Computed values

the gas-phase dissociative electron attachment e⁻ + CH2(SiMe3)2 → CH2SiMe3⁻ + SiMe3 (parent molecule: bis(trimethylsilyl)methane) was studied in ωB97M-V//ωB97X-D3(BJ) (remark: not checked against measurements), where its thermochemical threshold energy at 0 K equals 3.16 eV.

Within B2GP-PLYP-D3(BJ)//ωB97X-D3(BJ), the gas-phase ion-pair formation e⁻ + GePhCl3 → GePhCl2⁺ + Cl⁻ + e⁻ (remark: not checked against measurements) is found to have a thermochemical threshold energy at 0 K of 7.60 eV.

the gas-phase dissociative electron attachment e⁻ + BMe2Br → BMeBr⁻ + CH3 was studied in ωB97M-V//ωB97X-D3(BJ) (remark: not checked against measurements), where its thermochemical threshold energy at 0 K equals 3.69 eV.

Within B2GP-PLYP-D3(BJ)//ωB97X-D3(BJ), the gas-phase dissociative ionization e⁻ + ZrF4(py) → ZrF4 + pyridine⁺ + 2 e⁻ (py: pyridine) (remark: not checked against measurements) is found to have a thermochemical threshold energy at 0 K of 10.27 eV.

the gas-phase dissociative ionization e⁻ + SeH(iPr) → SeH + iPr⁺ + 2 e⁻ was studied in B2GP-PLYP-D3(BJ)//ωB97X-D3(BJ) (remark: not checked against measurements), where its thermochemical threshold energy at 0 K equals 9.85 eV.

the gas-phase dissociative ionization e⁻ + InMe(vinyl) → InMe + C2H3⁺ + 2 e⁻ was studied in r²SCAN-D4//ωB97X-D3(BJ) (remark: not checked against measurements), where its thermochemical threshold energy at 0 K equals 10.16 eV.

Within PBE0-D3(BJ)//ωB97X-D3(BJ), the gas-phase dissociative electron attachment e⁻ + Fe(C4H6)(CO)3 → Fe(CO)3⁻ + 1,3-C4H6 (ligand: butadiene) (remark: not checked against measurements; the double hybrid and the other functionals disagree; a ground state's spin is unsure) is found to have a thermochemical threshold energy at 0 K of 0.71 eV.

the gas-phase dissociative ionization e⁻ + MoO2Cl2(OMe2) → MoO2Cl2 + Me2O⁺ + 2 e⁻ was studied in ωB97M-V//ωB97X-D3(BJ) (remark: not checked against measurements), where its thermochemical threshold energy at 0 K equals 10.22 eV.

Within r²SCAN-D4//ωB97X-D3(BJ), the HfF2(OH) + F⁻ channel of DEA to gaseous HfF3(OH) (remark: not checked against measurements) is found to have a thermochemical threshold energy at 0 K of 3.62 eV.

the gas-phase dissociative ionization e⁻ + Si(SiCl3)Cl → Si(SiCl3)⁺ (rearranged) + Cl + 2 e⁻ was studied in PBE0-D3(BJ)//ωB97X-D3(BJ) (remark: not checked against measurements), where its thermochemical threshold energy at 0 K equals 11.58 eV.

Within B2GP-PLYP-D3(BJ)//ωB97X-D3(BJ), the gas-phase ion-pair formation e⁻ + ReO3(OMe) → ReO2(OMe)⁺ + O⁻ + e⁻ (remark: not checked against measurements) is found to have a thermochemical threshold energy at 0 K of 13.59 eV.

Within B2GP-PLYP-D3(BJ)//ωB97X-D3(BJ), the AsCl2 + Cl⁻ channel of DEA to gaseous AsCl3 (remark: not checked against measurements) is found to have a thermochemical threshold energy at 0 K of -0.41 eV.

the gas-phase dissociative electron attachment e⁻ + In(iPr)2 → In(iPr)⁻ + iPr was studied in r²SCAN-D4//ωB97X-D3(BJ) (remark: not checked against measurements), where its thermochemical threshold energy at 0 K equals 0.30 eV.

Within r²SCAN-D4//ωB97X-D3(BJ), dissociative attachment (e + CBr → C + Br⁻, gas phase) (remark: not checked against measurements) is found to have a thermochemical threshold energy at 0 K of 0.26 eV.

the reaction ZrF2Cl2(g) + e⁻ → ZrFCl2⁺(g) + F(g) + 2e⁻ was studied in ωB97M-V//ωB97X-D3(BJ) (remark: not checked against measurements), where its thermochemical threshold energy at 0 K equals 14.45 eV.

the NH2⁻ + GaCl2 fragmentation channel in DEA to gaseous GaCl2(NH2) was studied in PBE0-D3(BJ)//ωB97X-D3(BJ) (remark: not checked against measurements), where its thermochemical threshold energy at 0 K equals 3.00 eV.